{"formula": "GaSeS", "sg": "Pmna", "xc": "DFT (r2SCAN)", "E_f [eV atom⁻¹]": -0.58}
{"formula": "Mo2Si", "sg": "I4/mcm", "xc": "rMS-RPBEl", "atomic volume [A^3/atom]": 14.4}
{"formula": "Hf₂Se₃Te", "sg": "P3m1", "xc": "HSE06+D3(BJ)", "density of states N(E) averaged over approximately EF ± 0.2 eV [states/eV per atom]": 0.108, "isotropic shear modulus μ (Hill approximation) [GPa]": 30.45, "isotropic Young's modulus in the Voigt–Reuss–Hill (VRH) scheme [GPa]": 72.85, "elastic stiffness coefficient c11 [GPa]": 115.0, "elastic stiffness coefficient c12 [GPa]": 19.72, "elastic stiffness coefficient c13 [GPa]": 12.41}
{"formula": "Ta2NbSi", "sg": "Ama2", "case": "+1% biaxial strain in the (010) plane, other dimensions held", "xc": "r2SCAN+rVV10", "density of states N(E) averaged over approximately EF ± 0.2 eV [states/eV per atom]": 1.031, "total energy per atom referenced to zero strain [meV atom⁻¹]": 4.447, "mean in-plane normal stress in the tension-positive convention [GPa]": 4.319}
{"formula": "Ir₃InAl₂", "sg": "P4/mmm", "xc": "DFT (r2SCAN)", "atomic volume [A^3/atom]": 14.6}
{"formula": "LaIr₂SiAs", "sg": "I4mm", "xc": "hybrid DFT (HSE06)", "density of states N(E) averaged over approximately EF ± 0.2 eV [states/eV per atom]": 0.268}
{"formula": "AlB2-type vanadium diboride", "sg": "P6/mmm", "case": "+3% uniaxial strain along [0001]", "xc": "DFT (r2SCAN)", "remark": "without LO-TO splitting", "highest optical phonon frequency at Γ [cm⁻¹]": 949}
{"formula": "lutetium tantalate (LuTaO₄)", "sg": "I4̄m2", "xc": "DFT-PBEsol", "theoretical band-gap energy [eV]": 2.60}
{"formula": "niobium subcarbide (Nb₂C)", "sg": "P3̄m1", "case": "+0.8% biaxial strain in the (10-10) plane", "xc": "DFT-PBEsol", "atomic volume [A^3/atom]": 13.9}
{"formula": "Sc2Se2Te", "sg": "Immm", "xc": "DFT-PBEsol", "atomic volume [A^3/atom]": 25.8}
{"formula": "W3Cu2Al3", "sg": "P3m1", "xc": "DFT-PBEsol", "density of states N(E) averaged over approximately EF ± 0.2 eV [states/eV per atom]": 0.587, "isotropic shear modulus μ (Hill approximation) [GPa]": 48.40, "isotropic Young's modulus in the Voigt–Reuss–Hill (VRH) scheme [GPa]": 131.7, "elastic stiffness coefficient c11 [GPa]": 243.2, "elastic stiffness coefficient c12 [GPa]": 179.8, "elastic stiffness coefficient c13 [GPa]": 67.17}
{"formula": "La₂ZrTaGe₂", "sg": "Immm", "xc": "hybrid DFT (HSE06)", "remark": "without LO-TO splitting", "highest optical phonon frequency at Γ [cm⁻¹]": 209}